With Stillinger-Weber (force field), we obtain for Cd<sub>3</sub>Hg<sub>2</sub>Zn<sub>2</sub>Te<sub>7</sub> in R3m, no. 160 (+0.75% biaxial strain parallel to (0001)) a V/N of 32 Å³/atom.
Calculations on Cd<sub>2</sub>PI in P3m1, no. 156 with rev-vdW-DF2 yield a softest optical mode frequency at q = 0 (negative if unstable) of 31.60 1/cm.
Calculations on SnSi4 in R3m with PET-OMat-S (machine-learned potential) yield a softest optical mode frequency at q = 0 (negative if unstable) of 46.58 1/cm.
With r2SCAN, we obtain for hexagonal RbSn2AsBr2 in P-6m2 (remark: without LO-TO splitting) a highest-frequency Γ mode without LO–TO splitting of 159 1/cm.